First-principles data

- Ba3 N2 O12 Si6 (Cm, No. 8): DFT-r2SCAN shear modulus 45 GPa, Young's modulus E 116 GPa
- Ge1 Pd2 Pt1 (Pnma, No. 62): DFT-r2SCAN shear modulus 44 GPa, Young's modulus E 122 GPa
- O4 Si1 V2 (Pnma, No. 62): r²SCAN+U shear modulus 69 GPa, Young's modulus E 178 GPa
- Be2 Mg1 O10 Si2 Y2 (P2₁, No. 4): DFT-r2SCAN shear modulus 66 GPa, Young's modulus E 163 GPa
- Ga4 K1 Rh6 Te2 (P4/mmm, No. 123): r²SCAN+rVV10 shear modulus 38 GPa, Young's modulus E 98 GPa
- Mo2 O8 Zr1 (Pmn2₁, No. 31): DFT-r2SCAN shear modulus 26 GPa, Young's modulus E 68 GPa
- hexagonal antiperovskite Ba₃SbN (P6₃/mmc, No. 194): r²SCAN+rVV10 shear modulus 16 GPa, Young's modulus E 42 GPa
- As3 Rb1 Zn4 (P4/mmm, No. 123): r²SCAN+rVV10 shear modulus 24 GPa, Young's modulus E 59 GPa
- Th1 V53 (Pm3̄m, No. 221): DFT-PBEsol shear modulus 38 GPa, Young's modulus E 106 GPa
- Al1 Ge1 Te1 (P3̄m1, No. 164): r²SCAN+rVV10 shear modulus 21 GPa, Young's modulus E 52 GPa
- Al7 F30 K1 Si2 (C2/c, No. 15): DFT-r2SCAN shear modulus 40 GPa, Young's modulus E 91 GPa
- LaNiZn (P-62m): DFT-r2SCAN shear modulus 23 GPa, Young's modulus E 64 GPa
- Se3 Sn2 (C2/m, No. 12): r²SCAN+rVV10 shear modulus 20 GPa, Young's modulus E 53 GPa
- CuCrMo2O8 (P-1): r²SCAN+U shear modulus 17 GPa, Young's modulus E 40 GPa
- Cl2 Hg2 O1 (P1̄, No. 2): r²SCAN+D4 shear modulus 6 GPa, Young's modulus E 17 GPa
- Ni10 V3 Zn1 (C2/m, No. 12): DFT-r2SCAN shear modulus 99 GPa, Young's modulus E 259 GPa
- Be1 Hg1 Te2 (P4̄m2, No. 115): DFT-r2SCAN shear modulus 23 GPa, Young's modulus E 59 GPa
- Zr3Fe5Al (P63/mcm): DFT-r2SCAN shear modulus 83 GPa, Young's modulus E 206 GPa
- Ga1 N1 Zr3 (Cmcm, No. 63): DFT-r2SCAN shear modulus 97 GPa, Young's modulus E 241 GPa
- Lu8Si4O19(O2) (P1): DFT-r2SCAN shear modulus 61 GPa, Young's modulus E 154 GPa
- Hf8CuAu3 (P4/mmm): DFT-r2SCAN shear modulus 63 GPa, Young's modulus E 165 GPa
- O3 Pd1 Sr1 (Cmcm, No. 63): r²SCAN+rVV10 shear modulus 79 GPa, Young's modulus E 203 GPa
- LiSrSb (P63/mmc): DFT-r2SCAN shear modulus 30 GPa, Young's modulus E 70 GPa
- Co3 Ge3 K1 La1 (P4/nmm, No. 129): r²SCAN+rVV10 shear modulus 30 GPa, Young's modulus E 73 GPa